* GaAs with 33% AlAs, doped with 10^17.53 cm⁻³ Be, grown at 600 °C with anion share 0.42: HSE (33% exact exchange) defect energies in mass action base-10 logarithm of the hole concentration per cm³ 17.47, supersaturation Δμ -0.401 eV
* GaAs grown at 800 °C and anion share 0.25 with Mg and O doping concentrations of 10^17 and 10^15 cm⁻³: VASP (PBEsol) base-10 logarithm of the hole concentration per cm³ 17.04, log₁₀(compensating charge density/cm⁻³) 14.08, supersaturation Δμ 0.730 eV
* WSe<sub>2</sub> (dopant: Nb, doping density: 10^20.3/cm³, growth: 480 °C at anion share 0.7): VASP (PBEsol with hybrid band edges) base-10 logarithm of the hole concentration per cm³ 20.30, acceptor level above the valence band maximum 0.139 eV, supersaturation Δμ 0.0733 eV
* BAs, doped with 10^19.51 cm⁻³ Be, grown at 800 °C with anion share 1 and 10^0 bar of hydrogen: VASP (PBEsol with hybrid band edges) base-10 logarithm of the hole concentration per cm³ 19.51, log₁₀(compensating charge density/cm⁻³) 12.44, supersaturation Δμ 0.244 eV
* SnS (dopant: Na, doping density: 10^20.02/cm³, growth: 600 °C at anion share 0.9): HSE (33% exact exchange) defect energies in mass action base-10 logarithm of the hole concentration per cm³ 20.02, supersaturation Δμ -0.00948 eV
* ZnTe (dopant: P, doping density: 10^17.75/cm³, growth: 1000 °C at anion share 0.5): HSE (33% exact exchange) defect energies in mass action base-10 logarithm of the hole concentration per cm³ 17.68, log₁₀(compensating charge density/cm⁻³) 12.85, supersaturation Δμ -0.767 eV
* SnS grown at 700 °C and anion share 0.8 with Na and Sb doping concentrations of 10^20.5 and 10^20.3 cm⁻³: our DFT code (r2SCAN) base-10 logarithm of the hole concentration per cm³ 20.40, acceptor level above the valence band maximum 0.00141 eV, log10 of the solid solubility limit in atoms/cm³ 20.87, supersaturation Δμ -0.0303 eV
* GaAs (dopant: Be, doping density: 10^18.05/cm³, growth: 700 °C at anion share 0.9): VASP (PBEsol with hybrid band edges) base-10 logarithm of the hole concentration per cm³ 18.01, log10 of the solid solubility limit in atoms/cm³ 19.72, supersaturation Δμ -0.658 eV
* CdTe (dopant: P, doping density: 10^16.8/cm³, growth: 410 °C at anion share 0.42): HSE (33% exact exchange) defect energies in mass action base-10 logarithm of the hole concentration per cm³ 16.77, log10 of the solid solubility limit in atoms/cm³ 15.93, supersaturation Δμ 0.235 eV
* 475 °C-annealed GaAs with a GaP content of 35% and zinc doping of 10^19.3 cm⁻³ (growth conditions: 1000 °C, anion share 0.6, 10^−1 bar hydrogen): VASP (PBEsol with hybrid band edges) base-10 logarithm of the hole concentration per cm³ 19.27, acceptor level above the valence band maximum 0.0303 eV, supersaturation Δμ -0.410 eV
* 4H-SiC, doped with 10^20.3 cm⁻³ Al, grown at 2200 °C with anion share 1: VASP (PBEsol with hybrid band edges) base-10 logarithm of the hole concentration per cm³ 17.96, log₁₀(compensating charge density/cm⁻³) 18.11, supersaturation Δμ -0.0450 eV
* SnO, doped with 10^17 cm⁻³ Na, grown at 400 °C with anion share 1: our DFT code (r2SCAN) base-10 logarithm of the hole concentration per cm³ 19.35, supersaturation Δμ -0.387 eV
* BP (dopant: Be, doping density: 10^19.45/cm³, growth: 1100 °C at anion share 0.4): VASP (PBEsol with hybrid band edges) base-10 logarithm of the hole concentration per cm³ 19.45, log10 of the solid solubility limit in atoms/cm³ 19.02, supersaturation Δμ 0.248 eV
* 7% ZnS-alloyed ZnSe:N (N_N = 10^16.89 cm⁻³, T<sub>growth</sub> = 1000 °C, anion share = 0.31): VASP (PBEsol) base-10 logarithm of the hole concentration per cm³ 16.84, supersaturation Δμ -0.305 eV
* GaP, doped with 10^17.25 cm⁻³ Be, grown at 850 °C with anion share 0.2: VASP (PBEsol) base-10 logarithm of the hole concentration per cm³ 17.22, acceptor level above the valence band maximum 0.0392 eV, supersaturation Δμ -1.15 eV
* GaP (dopant: Zn, doping density: 10^18.95/cm³, growth: 1000 °C at anion share 0.45): our DFT code (r2SCAN) base-10 logarithm of the hole concentration per cm³ 18.95, acceptor level above the valence band maximum 0.0431 eV, log₁₀(compensating charge density/cm⁻³) 12.47, supersaturation Δμ -0.706 eV